Computed values

With r2SCAN+rVV10, we obtain for oxygen-doped wurtzite Al0.75Sc0.25N (6.25% of the anion sites) with 2.08% compensating cation vacancies ((0001) film, in-plane biaxial strain 0%, a single quasi-random Al35Sc12N45O3 configuration) (remark: the same calculation in HSE06 missed its lab check) a calculated band-gap energy (counting any defect levels) of 3.73 eV. With ωB97M-V//ωB97X-D3(BJ), we obtain for fragmentation of a free SbBr molecule into Sb⁺ + Br⁻ by inelastic electron scattering (remark: not checked against measurements; an atom's spin-orbit lowering may be too small) a minimum energy thermochemically required for the reaction at 0 K of 7.93 eV. With TASK on r2SCAN+rVV10 geometries, we obtain for 2H-MoS2 (space group P63/mmc) with Ta replacing 4.17% of the Mo atoms (7.7×10²⁰ cm⁻³) (neutral dopants periodically arranged in the layered bulk, cell fixed to the undoped r2SCAN+rVV10 one, spin-orbit interaction omitted) (remark: the same calculation in HSE06 missed its lab check; the band edge that is followed isn't the host's outermost in this method) a calculated Eg(charged) − Eg(neutral) for the undoped host with as many holes in jellium of 0.007 eV. Calculations on a C substitutional on Sb in gallium antimonide (q = -1, defect density 1×10²⁰ cm⁻³, RTA at 300 K, without phonon-carrier scattering) with HSE06 (partly with r2SCAN force constants) + T-matrix and Boltzmann transport (remark: the same calculation in r2SCAN missed its lab check on dopants that give free carriers; the defect's scattering is probably a little low) yield a frequency below which phonons contribute 50% of κL of 1.1 THz and a cutoff phonon mean free path for 50% accumulation of κ_lat of 610 nm. Calculations on the reactant complex (RC) for AlF3 + CH3CH(CH3)OH → Al(CH3CH(CH3)O)F2 + HF (protolysis, gas phase) (singlet spin state) with ωB97X-D3(BJ) yield an entropy difference ΔS vs. free reactants (298 K, 1 bar) of -162.6 J/(mol K) and an overall charge on the first reactant's atoms by Hirshfeld (stockholder) partitioning of -0.37 e. With CCSD(T)//ωB97X-D3(BJ), we obtain for the gas-phase insertion SnCl4 + SiCl2 → Sn(SiCl3)Cl3 an enthalpy of reaction at 298 K of -180.4 kJ/mol. With HSE06 on r2SCAN+rVV10 geometries, we obtain for Sr-doped m-HfO2 (P21/c), 3.12 cat% Sr, with 1.56% compensating O vacancies (0 GPa, Hf31SrO63 quasirandom supercell, single configuration) (remark: not checked against measurements) an E_HOMO − E_HOMO(polar Pca2_1 phase), anion-aligned of 0.05 eV and a conduction band minimum relative to that of the polar Pca21 phase (aligned at the anions) of 0.16 eV. Calculations on the gas-phase reaction ZrF3Cl → ZrF2Cl + F with ωB97M-V//PBE0-D3(BJ) (remark: not checked against measurements) yield a BDE_298 of 643.6 kJ/mol, a ΔGr at 298 K and 1 bar of 600 kJ/mol, a ΔGr at 500 K and 1 bar of 571 kJ/mol and a ΔGr at 700 K and 1 bar of 543 kJ/mol. With HSE06, we obtain for a Si dangling bond (backed by three Si, a centre of the Pb family) near the interface of Si0.75Ge0.25(110)/SiO2 interface with Si0.75Ge0.25 pseudomorphically strained to Si (0.7 Å into the Si0.75Ge0.25 from interface 2, total charge +1, reaction: Si-H → bare Si + H in a nearby bond) (remark: one path at one site in one model; may include a change elsewhere in the stack; this method missed its lab check) an energy of the transition state relative to the neutral passivated site alone and a hole at the valence edge of Si0.75Ge0.25 of 2.56 eV and an energy of the final state relative to the neutral passivated site alone and a hole at the valence edge of Si0.75Ge0.25 of 1.88 eV. Calculations on As4Mo5 in I4/m, no. 87 (structure optimized with r2SCAN) with LAK yield a vF (Fermi-surface average) of 4.52 ×10⁵ m/s. With rev-vdW-DF2//r2SCAN+rVV10, we obtain for the reaction MoCl5 → MoCl5* (between the inhibitors) at a full inhibitor layer of aniline (bound by aniline + OH* → C6H6N* + H2O; 3.6 per nm²) on (0001) surface of wurtzite CoO bearing 5.7 bridging OH groups per square nanometre, representing cobalt native oxide (slab cell with a surface area of 1.40 nm²) (remark: not checked against measurements; its electronic state is in doubt; the adsorbed precursor is ionized, so this holds only at about one per cell; the top may be a constrained point on the way into the layer; this method nearly closes the oxide's gap) a ΔE‡ (from the adsorbed state) of 0.55 eV. With DD-RSH-CAM, we obtain for N in an interstitial position in silicon (remark: a lower state may be missing; this method missed its lab check on levels) a zero-phonon line for electron capture in charge state +1 of 0.60 eV. With r2SCAN+rVV10, we obtain for a surface Cu atom (bonded to 9 Cu, and to Br of the adsorbate; level with the adsorbate-free surface's top heavy atom; one of 4 alike) beside intact adsorbed TiBr4 on uncovered (111) face of copper (1.14 nm⁻² coverage) a shortest Cu–Cu bond of 2.50 Å, a max. Cu-Cu bond distance of 2.58 Å and a bond length between surface Cu and adsorbate Br of 2.67 Å. With harmonic transition-state theory on r2SCAN+rVV10//rev-vdW-DF2, we obtain for the reaction TiF4* + SiCl3* → TiF3* + SiCl3F* on Si-terminated C49-TiSi2(021) (axes a < c < b) (remark: the same calculation in rev-vdW-DF2 missed its lab check on barriers; the saddle is only one stage's, and another may be higher; DFT didn't follow the whole path) a log10 of the forward rate coefficient in s⁻¹ per surface site at 200 °C, for unit coverages of the reactants of 3.8, a log10 of the forward rate coefficient in s⁻¹ per surface site at 300 °C, for unit coverages of the reactants of 5.2 and a log10 of the forward rate coefficient in s⁻¹ per surface site at 400 °C, for unit coverages of the reactants of 6.1. With ωB97M-V/SMD//B3LYP-D4, we obtain for H3O⁺-mediated Ga–P bond hydrolysis in Ga(OH)2(H2O)–PH2 (GaP cluster model) in aqueous solution (6 additional explicit water molecules, 1 M etchant, hydrolysis) (remark: this method missed its lab check; in ωB97M-V/SMD it lies below a neighboring minimum, so is no barrier from that side; includes the metal's uptake of water; the metal may hold too few waters) a relative free energy of TS2 at 25 °C (Ga-P cleavage, separated reactants taken as zero) of -16.4 kJ/mol. Calculations on a two-atom system of uncharged H and Al in free space (spin treatment: unrestricted, state: lowest found) with scalar-relativistic r2SCAN yield a ⟨S²⟩(R = 0.25 Å) of 2.01, a ⟨S²⟩(R = 0.3 Å) of 2.01, a ⟨S²⟩(R = 0.35 Å) of 2.01, a ⟨S²⟩(R = 0.4 Å) of 2.01, a ⟨S²⟩(R = 0.45 Å) of 2.01 and a ⟨S²⟩(R = 0.5 Å) of 2.01. Calculations on AlHCl⁻ formation by electron attachment to gas-phase AlHFCl with loss of a neutral fluorine atom with ωB97M-V//ωB97X-D3(BJ) (remark: not checked against measurements) yield a minimum energy thermochemically required for the reaction at 0 K of 5.10 eV. Calculations on the gas-phase ion-pair formation e⁻ + Hf(OMe)4(CO) → Hf(OMe)4⁻ + CO⁺ + e⁻ with B2GP-PLYP-D3(BJ)//ωB97X-D3(BJ) (remark: not checked against measurements) yield a minimum energy thermochemically required for the reaction at 0 K of 14.96 eV. With detailed balance with unit sticking on optB88-vdW//rev-vdW-DF2, we obtain for NiCp(NO) adsorbed on Ni/Si-terminated NiSi(111) (remark: the same calculation in rev-vdW-DF2 missed its lab check on binding energies) a log10 of the rate constant for desorption in s⁻¹ at 200 °C of -12.4, a log10 of the rate constant for desorption in s⁻¹ at 300 °C of -7.2 and a log10 of the rate constant for desorption in s⁻¹ at 400 °C of -3.6. With optB88-vdW//rev-vdW-DF2, we obtain for SiH3 on CO-covered, Si-terminated CoSi2(111) (CO coverage 3.6 nm⁻²) (lateral cell area: 1.12 nm²) (remark: the same calculation in rev-vdW-DF2 missed its lab check on clean surfaces) a ΔE_form (ref. SiH4(g) and H2(g)) of -0.52 eV and a ΔΔE_ads vs. clean surface (positive = weaker binding) of 0.29 eV. With r2SCAN+rVV10, we obtain for a periodic (001) heterostructure of rutile-structured TiO2 and SiO2 (1 and 1 cation planes in turn, stress-free, space group Cmmm) (remark: not checked against measurements) an effective number of nearest neighbors around Si of 6, a largest deviation of Si from its ideal lattice site of 0.00 Å and a largest deviation of O from its ideal lattice site of 0.10 Å. Calculations on gaseous BCl3 with ωB97X-D3(BJ) yield a μ_tot of 0.00 D. Calculations on gaseous SnMe2I (name: iododimethyltin) with CCSD(T)//ωB97X-D3(BJ) (remark: not checked against measurements; probably a little low, as the bonds to iodine come out too short) yield an EA_vert of 1.74 eV and a vertical photodetachment energy of the anion of 2.88 eV. Calculations on wurtzite AlN co-doped with 12.5% Mg and 12.5% Hf on the cation sublattice, with the dopants restricted to every other basal plane (Al36Mg6Hf6N48 supercell, cell relaxed to zero stress, no domain walls) with r2SCAN+rVV10 (remark: not checked against measurements) yield an elastic constant C11 of 332 GPa, an elastic constant C12 of 135 GPa, an elastic constant C13 of 118 GPa, an elastic constant C33 of 289 GPa and an elastic constant C44 of 98 GPa. Calculations on the gas-phase reaction Al(CH3CH(CH3)O)Cl2 → AlHCl2 + CH3C(CH3)O with r2SCAN-D4//PBE0-D3(BJ) (remark: not checked against measurements) yield a reaction enthalpy at 298 K of 178.3 kJ/mol. With DD-r2SCAN, we obtain for a Pb substitutional on Hf in monoclinic hafnium oxide (most favourable atomic arrangement for each defect charge) (remark: the supercell may bias an open shell's anisotropy; not checked against measurements) a lowest principal value of the defect elastic dipole, q = +1, Fermi energy at the valence-band maximum (expansion positive) of 2.6 eV, a middle of the three eigenvalues of the elastic dipole P, charge state q = +1, Fermi level pinned at the VBM, P > 0 for expansion of 7.8 eV and a largest principal value of the elastic dipole tensor in charge state +1 with the Fermi level at the VBM (positive for lattice expansion) of 11.0 eV. Calculations on a short-circuited SrRuO3(001)/wurtzite Al0.67Sc0.33N(0001)/SrRuO3(001) capacitor with RuO2-terminated electrodes (8 cation planes thick, ordered alloy with zigzag chains of the rarer cation, cubic perovskite SrRuO3 strained to fit the film, single domain, at the interface that the polarization points away from) with r2SCAN+rVV10 (remark: not checked against measurements; the electrode is strained by up to 6.2%; an electrode reconstructed; an interface reacted) yield an areal number density of film Al to electrode Ru contacts of 4.8 per nm², a min. contact length (film Al to electrode Ru) of 2.88 Å, a ⟨d⟩ of Al(film)–Ru(electrode) contacts of 3.03 Å, an areal number density of film N to electrode Sr contacts of 3.6 per nm², a min. contact length (film N to electrode Sr) of 2.88 Å and a ⟨d⟩ of N(film)–Sr(electrode) contacts of 2.97 Å. With r2SCAN on r2SCAN+rVV10 geometries, we obtain for the reaction Si-O + NH3 → Si-NH2 + H-O of one molecule with one Si-O bond in borophosphosilicate glass with three B and two P to 14 Si (modelled as Si28B6P4O75) (at one 1.64 Å bond picked as typical, with the attacked Si bonded to 4 O, and the leaving O to 2 Si at an angle of 128° to the bond) (remark: barely checked against measurements; the glass is a bond-switching model; other bonds change too; probably about 0.2 eV too low, to judge by coupled cluster on molecules; includes the molecule's move from another atom, where it may react more easily) an activation energy Ea from the lowest-energy pre-reaction state at the bond of 2.69 eV. With scalar-relativistic CCSD(T), we obtain for a two-atom system of uncharged K and Sn in free space (lowest-energy electronic solution found, head-on encounter, energy as ECM) (remark: not checked against measurements) a minimum approach distance at an energy of 1 eV of 2.329 Å, a minimum approach distance at an energy of 3 eV of 2.124 Å, a minimum approach distance at an energy of 10 eV of 1.773 Å, a minimum approach distance at an energy of 30 eV of 1.457 Å, a minimum approach distance at an energy of 100 eV of 1.124 Å and a minimum approach distance at an energy of 300 eV of 0.842 Å. Calculations on interstitial F in monoclinic ZrO2 in P21/c (net spin 1 μB at charge 0 and 0 μB at charge -1, in a metastable form at charge -1) with HISS (remark: the host also self-traps holes; from an extrapolated curve; such barriers missed their lab check, and real ones can be far lower) yield a classical thermal barrier for hole capture from the 1D configuration-coordinate model, starting charge state -1 of 0.05 eV. Calculations on a neutral Sn atom on Si's site in hydrogen-covered (11-20) surface of 4H-SiC (lateral cell size 1.07 nm²) with HSE06-D3(BJ)//r2SCAN+rVV10 (remark: r2SCAN+rVV10 missed its lab check) yield a segregation energy from the fifth atomic layer to the top atomic layer (negative if favourable) of -0.70 eV, a segregation energy from the fifth atomic layer to the second atomic layer (negative if favourable) of -0.19 eV, a segregation energy from the fifth atomic layer to the third atomic layer (negative if favourable) of -0.05 eV and a segregation energy from the fifth atomic layer to the fourth atomic layer (negative if favourable) of -0.01 eV. Calculations on a freestanding 1.1 nm (111) film of rhodium in Fm-3m, no. 225 (d = 5 ML, current parallel to [10-1], T = 300 K) with r²SCAN (remark: not checked against measurements; magnetic here, unlike the bulk, perhaps spuriously; functionals differ widely on its moments) yield a ballistic electrical conductance per unit width with a rigid -0.2 eV shift of the Fermi level of 26.1 G₀/nm, a ballistic electrical conductance per unit width with a rigid -0.1 eV shift of the Fermi level of 25.2 G₀/nm, a ballistic electrical conductance per unit width with a rigid +0.1 eV shift of the Fermi level of 25.7 G₀/nm and a ballistic electrical conductance per unit width with a rigid +0.2 eV shift of the Fermi level of 24.7 G₀/nm.